Computed values

- Hf3Zr2VN6 (P4mm): MS0 (remark: not the ground state) density of states N(E) averaged over approximately EF ± 0.4 eV 0.261 states/eV per atom, spin polarization near the Fermi level 2.81 %, largest atomic spin magnetic moment 2.164 μB
- monoclinic Sc6SiAs2Se3 (C2/m, No. 12), neutral Se monovacancy (VSe) (site 1 of 2), 36-atom supercell: DFT (LDA) density of states N(E) averaged over approximately EF ± 0.4 eV 0.392 states/eV per atom
- monoclinic Ba6Al2Sb4SO17 (C2/m, No. 12): hybrid DFT (HSE06) density of states N(E) averaged over approximately EF ± 0.4 eV 0.056 states/eV per atom
- trigonal ordered Sn0.0625Si0.9375 (P3m1, No. 156), neutral Si monovacancy (VSi) (site 9 of 15), 64-atom supercell: TM density of states N(E) averaged over approximately EF ± 0.4 eV 0.107 states/eV per atom
- tetragonal tantalum ruthenium silicide TaRu3Si2 (P4/mmm, No. 123): rev-vdW-DF2 (remark: doubtful: the average over energy may be far from the value at the Fermi level itself, and can even change the other way) density of states N(E) averaged over approximately EF ± 0.4 eV 0.533 states/eV per atom
- orthorhombic yttrium scandium oxide YSc4O (Cmcm, No. 63), substitutional Ta on the Y site (TaY), 1 out of 4: DFT (r2SCAN) density of states N(E) averaged over approximately EF ± 0.4 eV 0.968 states/eV per atom
- orthorhombic Fe-Pt-Cu compound FePt2Cu (Pmmm, No. 47), substitutional Mn on the Fe site (MnFe), 1 out of 8: DFT (r2SCAN) density of states N(E) averaged over approximately EF ± 0.4 eV 0.475 states/eV per atom, spin polarization near the Fermi level 6.97 %, total magnetic moment per cell 0.349 μB, largest atomic spin magnetic moment 4.149 μB
- hexagonal lanthanum palladium silicide LaPd6Si4 (P-6m2, No. 187): r2SCAN+rVV10 density of states N(E) averaged over approximately EF ± 0.4 eV 0.419 states/eV per atom
- triclinic La-Ru-Pt compound La8Ru3Pt2 (P-1, No. 2), neutral Ru monovacancy (VRu) (6-fold site), 26-atom supercell: rev-vdW-DF2 density of states N(E) averaged over approximately EF ± 0.4 eV 0.784 states/eV per atom
- trigonal Ca-La-Zn compound Ca3LaZn8 (P3, No. 143), neutral Ca monovacancy (VCa) (next to 1 Ca, 3 La and 12 Zn), 36-atom supercell: DFT (LDA) density of states N(E) averaged over approximately EF ± 0.4 eV 0.522 states/eV per atom
- cubic Ti-Mn-Fe compound Ti2MnFe (Fm-3m, No. 225), neutral Mn on the Ti site (MnTi), 32-atom supercell: DFT-PBEsol density of states N(E) averaged over approximately EF ± 0.4 eV 0.775 states/eV per atom, spin polarization near the Fermi level -17.59 %, total magnetic moment per cell 1.424 μB, largest atomic spin magnetic moment 0.842 μB
- orthorhombic Cu3SbS4 (Pmn21, No. 31), substitutional Li on the Cu site (LiCu) (site 1 of 2), 1 out of 12: DFT-PBEsol density of states N(E) averaged over approximately EF ± 0.4 eV 0.282 states/eV per atom
- rhombohedral barium magnesium lanthanum selenide Ba3MgLa3Se8 (R-3m, No. 166): AM05 density of states N(E) averaged over approximately EF ± 0.4 eV 0.253 states/eV per atom
- rhombohedral Y8As3Te4S (R-3m, No. 166), substitutional Cl on the Te site (ClTe) (site 2 of 2), x_Cl = 25%: vdW-DF-cx density of states N(E) averaged over approximately EF ± 0.4 eV 0.418 states/eV per atom
- Au6InSb (P-6m2): DFT (LDA) density of states N(E) averaged over approximately EF ± 0.4 eV 0.333 states/eV per atom
- cubic Co21B6Sn2 (Fm-3m, No. 225): DFT (LDA) density of states N(E) averaged over approximately EF ± 0.4 eV 1.294 states/eV per atom, spin polarization near the Fermi level -18.64 %, largest atomic spin magnetic moment 1.065 μB